r²SCAN gives an In atom (bonded to 5 O; to 6 O without the defect; 2.47 Å from the defect) at an O vacancy holding two H (charge +2; as one H on metal and a hydroxyl; the missing O was bonded to 2 In, 1 Ga and 1 Zn; nearest metals Ga at 1.9 Å, Zn at 2.1 Å, In at 2.3 Å, In at 2.5 Å and Zn at 3.3 Å) in a-InGaZnO4 obtained at a quenching rate of 3 K ps⁻¹ (remark: not checked against measurements; a learned potential made the glass; without the cell's charged background, about 0.2 eV higher per unit of positive charge; with the core hole its sign may differ) an In 1s binding energy shift without final-state effects, relative to the In average in the defect-free film of 0.54 eV and a change in the atom's initial-state In 1s binding energy on introducing the defect of 0.38 eV.
r²SCAN predicts that an In atom (bonded to 5 O; 3.18 Å from the defect) at interstitial H (charge +1; as a hydroxyl; nearest metals Zn at 2.3 Å, In at 2.6 Å, In at 2.7 Å, In at 2.9 Å and In at 2.9 Å) in amorphous In-Ga-Zn oxide (In:Ga:Zn = 2:1:1) (remark: not checked against measurements; a learned potential made the glass; without the cell's charged background, about 0.2 eV higher per unit of positive charge; with the core hole its sign may differ) has an In 1s binding energy shift without final-state effects, relative to the In average in the defect-free film of 0.22 eV and a change in the atom's initial-state In 1s binding energy on introducing the defect of 0.06 eV.
r²SCAN gives an In atom (bonded to 7 O; to 6 O without the defect; 2.94 Å from the defect) at interstitial H (charge -1; as a hydroxyl; nearest metals Ga at 2.3 Å, In at 2.5 Å, In at 2.7 Å, In at 2.7 Å and In at 2.9 Å) in amorphous oxide of In and Ga in the atomic ratio 1:1 (remark: not checked against measurements; a learned potential made the glass; metals trap two of the electrons, and in HSE06 such forms are almost never as stable as charge +1; without the cell's charged background, about 0.2 eV higher per unit of positive charge; with the core hole its sign may differ) an In 1s binding energy shift without final-state effects, relative to the In average in the defect-free film of 0.04 eV and a change in the atom's initial-state In 1s binding energy on introducing the defect of -0.04 eV.
r²SCAN gives an In atom (bonded to 6 O; 3.61 Å from the defect) at interstitial H (charge -1; as H on metal; nearest metals In at 1.8 Å, In at 2.2 Å, In at 2.8 Å, In at 3.4 Å and In at 3.5 Å) in am-In2O3 (remark: not checked against measurements; a learned potential made the glass; usually not the lowest form at this charge; without the cell's charged background, about 0.2 eV higher per unit of positive charge; with the core hole its sign may differ) an In 1s binding energy shift without final-state effects, relative to the In average in the defect-free film of -0.36 eV and a change in the atom's initial-state In 1s binding energy on introducing the defect of -0.17 eV.